First-principles data

compound & space group & theory & result \\
\hline
B3 Ge1 Rh6 & P21/m, no. 11 & r2SCAN & n(Rh 4d) per atom summed over filled states 8.2; normalized first moment of the occupied Rh 4d projected density of states about E_F -2.94 eV; n(Ge 4s) per atom summed over filled states 1.4; normalized first moment of the occupied Ge 4s projected density of states about E_F -9.60 eV; n(Ge 4p) per atom summed over filled states 2.6; normalized first moment of the occupied Ge 4p projected density of states about E_F -4.24 eV \\
Sr2IrZn7 & P-4m2 & r2SCAN & n(Ir 5d) per atom summed over filled states 8.7; normalized first moment of the occupied Ir 5d projected density of states about E_F -2.12 eV; n(Zn 3d) per atom summed over filled states 10; normalized first moment of the occupied Zn 3d projected density of states about E_F -7.37 eV \\
Ru2HfIn & Fm-3m & r2SCAN & n(In 5p) per atom summed over filled states 2.1; normalized first moment of the occupied In 5p projected density of states about E_F -2.99 eV \\
Co3 Ir1 Te8 & C2/m, no. 12 & r2SCAN+rVV10 & n(Te 5p) per atom summed over filled states 4.1; normalized first moment of the occupied Te 5p projected density of states about E_F -3.39 eV \\
In4 Pd2 Y5 & Pbam, no. 55 & r2SCAN & n(In 5p) per atom summed over filled states 2.3; normalized first moment of the occupied In 5p projected density of states about E_F -2.11 eV \\
La1 P1 Te1 Y1 & R3m, no. 160 & r2SCAN+rVV10 & n(La 5d) per atom summed over filled states 2.1; n(La 4f) per atom summed over filled states 0.2; normalized first moment of the occupied La 4f projected density of states about E_F -2.34 eV; n(Y 4d) per atom summed over filled states 2.0; n(P 3p) per atom summed over filled states 3.8; normalized first moment of the occupied P 3p projected density of states about E_F -2.82 eV \\
C1 Mg1 O3 & P321, no. 150 & r2SCAN & n(C 2p) per atom summed over filled states 1.4; band center ε_2p − E_VBM of occupied C states -6.01 eV; n(O 2p) per atom summed over filled states 4.9; band center ε_2p − E_VBM of occupied O states -3.14 eV \\
Nb2 Ru1 Zr1 & Immm, no. 71 & r2SCAN & n(Zr 4d) per atom summed over filled states 2.9; normalized first moment of the occupied Zr 4d projected density of states about E_F -2.43 eV; n(Nb 4d) per atom summed over filled states 4.2; normalized first moment of the occupied Nb 4d projected density of states about E_F -2.10 eV; n(Ru 4d) per atom summed over filled states 7.3; normalized first moment of the occupied Ru 4d projected density of states about E_F -2.82 eV \\
Ca2MgSn3Te6 & C2/m & r2SCAN+rVV10 & n(Sn 5s) per atom summed over filled states 1.9; band center ε_5s − E_VBM of occupied Sn states -6.21 eV; n(Sn 5p) per atom summed over filled states 1.8; n(Te 5s) per atom summed over filled states 1.8; band center ε_5s − E_VBM of occupied Te states -11.41 eV; n(Te 5p) per atom summed over filled states 4.9 \\
Al2 Cu1 Fe1 Ir2 Ti2 & P-4m2, no. 115 & r2SCAN & n(Ti 3d) per atom summed over filled states 2.9; normalized first moment of the occupied Ti 3d projected density of states about E_F -2.62 eV; n(Fe 3d) per atom summed over filled states 6.9; normalized first moment of the occupied Fe 3d projected density of states about E_F -1.89 eV; n(Ir 5d) per atom summed over filled states 8.1; normalized first moment of the occupied Ir 5d projected density of states about E_F -3.59 eV \\
Cr1 Cu2 Na2 Te4 & C2/m, no. 12 & r2SCAN & n(Cu 3d) per atom summed over filled states 9.8; normalized first moment of the occupied Cu 3d projected density of states about E_F -2.54 eV; n(Cr 3d) per atom summed over filled states 4.8; normalized first moment of the occupied Cr 3d projected density of states about E_F -2.13 eV; n(Te 5s) per atom summed over filled states 1.8; normalized first moment of the occupied Te 5s projected density of states about E_F -11.16 eV \\
F6 Mg1 Pd1 & P-31c, no. 163 & r2SCAN & n(Pd 4d) per atom summed over filled states 7.5; band center ε_4d − E_VBM of occupied Pd states -3.43 eV; n(F 2p) per atom summed over filled states 5.6; band center ε_2p − E_VBM of occupied F states -2.74 eV \\
Au1 Bi2 Rb3 & C2/c, no. 15 & r2SCAN+rVV10 & n(Rb 4p) per atom summed over filled states 6.0; band center ε_4p − E_VBM of occupied Rb states -12.64 eV; n(Au 5d) per atom summed over filled states 9.8; band center ε_5d − E_VBM of occupied Au states -4.17 eV; n(Bi 6s) per atom summed over filled states 1.8; band center ε_6s − E_VBM of occupied Bi states -10.44 eV \\
As2 La1 Rh5 Sr1 & P4/mmm, no. 123 & r2SCAN & n(As 4s) per atom summed over filled states 1.6; normalized first moment of the occupied As 4s projected density of states about E_F -12.10 eV; n(As 4p) per atom summed over filled states 3.6; normalized first moment of the occupied As 4p projected density of states about E_F -4.38 eV \\
Au1 Ca1 Ga2 Rh1 & P4/nmm, no. 129 & r2SCAN & n(Rh 4d) per atom summed over filled states 8.5; normalized first moment of the occupied Rh 4d projected density of states about E_F -2.51 eV; n(Au 5d) per atom summed over filled states 9.6; normalized first moment of the occupied Au 5d projected density of states about E_F -5.15 eV; n(Ga 4s) per atom summed over filled states 1.3; normalized first moment of the occupied Ga 4s projected density of states about E_F -6.74 eV \\
Ba2InBiP & P21/m & r2SCAN+rVV10 & n(Ba 5p) per atom summed over filled states 6.0; normalized first moment of the occupied Ba 5p projected density of states about E_F -13.96 eV; n(In 5s) per atom summed over filled states 1.3; normalized first moment of the occupied In 5s projected density of states about E_F -6.02 eV; n(In 5p) per atom summed over filled states 2.3; n(Bi 6s) per atom summed over filled states 1.7 \\
Ni2Ir2Cu & P-1 & r2SCAN & n(Ni 3d) per atom summed over filled states 8.8; normalized first moment of the occupied Ni 3d projected density of states about E_F -1.98 eV; n(Ir 5d) per atom summed over filled states 7.9; normalized first moment of the occupied Ir 5d projected density of states about E_F -3.89 eV; n(Cu 3d) per atom summed over filled states 9.7; normalized first moment of the occupied Cu 3d projected density of states about E_F -3.03 eV \\
Cu4 Ge2 Y1 & P42/mnm, no. 136 & r2SCAN & n(Ge 4p) per atom summed over filled states 3.5; normalized first moment of the occupied Ge 4p projected density of states about E_F -3.24 eV \\
La6 S2 Se1 Te3 & C2/m, no. 12 & r2SCAN+rVV10 & n(La 5d) per atom summed over filled states 2.2; n(La 4f) per atom summed over filled states 0.2; normalized first moment of the occupied La 4f projected density of states about E_F -2.28 eV; n(Te 5s) per atom summed over filled states 1.6; normalized first moment of the occupied Te 5s projected density of states about E_F -12.06 eV; n(Te 5p) per atom summed over filled states 4.4 \\
As2 Fr2 Sn1 & Ibam, no. 72 & r2SCAN+rVV10 & n(Sn 5s) per atom summed over filled states 1.3; band center ε_5s − E_VBM of occupied Sn states -7.61 eV; n(Sn 5p) per atom summed over filled states 2.3; n(As 4s) per atom summed over filled states 1.7; band center ε_4s − E_VBM of occupied As states -9.76 eV; n(As 4p) per atom summed over filled states 4.1 \\
KPdRhF6 & Imma & r2SCAN & n(F 2p) per atom summed over filled states 5.6; band center ε_2p − E_VBM of occupied F states -4.56 eV \\
Cs2CuPu3O12 & P-1 & r2SCAN+U & n(Cs 5p) per atom summed over filled states 5.9; band center ε_5p − E_VBM of occupied Cs states -7.13 eV; n(Cu 3d) per atom summed over filled states 9.1; band center ε_3d − E_VBM of occupied Cu states -2.29 eV; n(Pu 6d) per atom summed over filled states 1.6; band center ε_6d − E_VBM of occupied Pu states -3.91 eV \\
Ag2 Au1 Sc1 & I-4m2, no. 119 & r2SCAN & n(Sc 3d) per atom summed over filled states 1.9; normalized first moment of the occupied Sc 3d projected density of states about E_F -2.35 eV; n(Ag 4d) per atom summed over filled states 9.8; normalized first moment of the occupied Ag 4d projected density of states about E_F -5.11 eV; n(Au 5d) per atom summed over filled states 9.7; normalized first moment of the occupied Au 5d projected density of states about E_F -4.84 eV \\
Sr2YCu2CrO8 & P4/mmm & r2SCAN+U & n(Y 4d) per atom summed over filled states 1.2; band center ε_4d − E_VBM of occupied Y states -3.32 eV; n(Cu 3d) per atom summed over filled states 9.2; band center ε_3d − E_VBM of occupied Cu states -3.72 eV; n(Cr 3d) per atom summed over filled states 3.9; band center ε_3d − E_VBM of occupied Cr states -4.59 eV \\
Ge2 Ni4 Si2 Ti3 & Immm, no. 71 & r2SCAN & n(Ti 3d) per atom summed over filled states 3.0; normalized first moment of the occupied Ti 3d projected density of states about E_F -2.28 eV; n(Ni 3d) per atom summed over filled states 8.9; normalized first moment of the occupied Ni 3d projected density of states about E_F -2.71 eV; n(Ge 4s) per atom summed over filled states 1.4; normalized first moment of the occupied Ge 4s projected density of states about E_F -9.61 eV \\
HfTiNb2C4 & P2/m & r2SCAN & n(Hf 5d) per atom summed over filled states 2.9; n(Ti 3d) per atom summed over filled states 2.7; normalized first moment of the occupied Ti 3d projected density of states about E_F -3.47 eV; n(Nb 4d) per atom summed over filled states 3.8; n(C 2p) per atom summed over filled states 3.3; normalized first moment of the occupied C 2p projected density of states about E_F -3.91 eV \\
Bi2 Pt1 Ti4 & I4/mcm, no. 140 & r2SCAN & n(Bi 6p) per atom summed over filled states 3.8; normalized first moment of the occupied Bi 6p projected density of states about E_F -3.08 eV \\
C8H20BiCuI5N & P-1, no. 2 & r2SCAN+rVV10 & n(I 5p) per atom summed over filled states 5.4; band center ε_5p − E_VBM of occupied I states -2.19 eV \\
Ba4 Ge1 I2 S1 & P2/m, no. 10 & r2SCAN+rVV10 & n(S 3p) per atom summed over filled states 5.5; normalized first moment of the occupied S 3p projected density of states about E_F -3.48 eV; n(I 5p) per atom summed over filled states 5.7; normalized first moment of the occupied I 5p projected density of states about E_F -4.83 eV \\
Po & Pm-3m, no. 221 & r2SCAN+rVV10 & n(Po 6p) per atom summed over filled states 4.0; normalized first moment of the occupied Po 6p projected density of states about E_F -3.10 eV \\
CaZnSn & P63mc & r2SCAN & n(Zn 3d) per atom summed over filled states 10; normalized first moment of the occupied Zn 3d projected density of states about E_F -7.95 eV; n(Sn 5s) per atom summed over filled states 1.7; normalized first moment of the occupied Sn 5s projected density of states about E_F -7.94 eV; n(Sn 5p) per atom summed over filled states 4.2; normalized first moment of the occupied Sn 5p projected density of states about E_F -2.61 eV \\
Al3 Au2 Hf2 Ir1 Zr1 & Amm2, no. 38 & r2SCAN & n(Au 5d) per atom summed over filled states 9.4; normalized first moment of the occupied Au 5d projected density of states about E_F -5.76 eV; n(Al 3p) per atom summed over filled states 2.5; normalized first moment of the occupied Al 3p projected density of states about E_F -3.38 eV \\